DFT results

Na2LaO6I (space group R-3), -1% biaxial strain in the (11-20) plane
functional: DFT (PBEsol)
εs: 16.1

Ba2Al3GaO8 (space group P1)
functional: DFT (PBEsol)
εs: 12.1

KRbO (space group F-43m)
functional: DFT (PBEsol)
εs: 9.5

CdB2O4 (cadmium metaborate) (space group Cccm), -0.8% uniaxial strain along [100]
functional: r2SCAN meta-GGA
εs: 10.2

GaKGeSeS3 (space group P1)
functional: r2SCAN meta-GGA
εs: 7.5

R-niobium(V) oxide
functional: DFT (PBEsol)
εs: 24.6
expt.: Nb2O5 (amorphous): static permittivity = 40

KGaS2 (space group C2/c)
functional: DFT (PBEsol)
εs: 7.9

Be4SeO3 (space group P-43m)
functional: DFT (PBEsol)
remark: doubtful
εs: 11.8

ordered LiMg0.5Zn0.5H3 (space group R3)
functional: N12
εs: 15.0

Al6InN7 (space group R3m), +1% uniaxial strain along [0001], other dimensions held
functional: r2SCAN meta-GGA
εs: 8.8

Zn2RbBO3Cl2 (space group R32), at 1.5 GPa
functional: r2SCAN meta-GGA
εs: 4.7

BaSrLa4Zn2O10 (space group I422)
functional: r2SCAN meta-GGA
εs: 48.8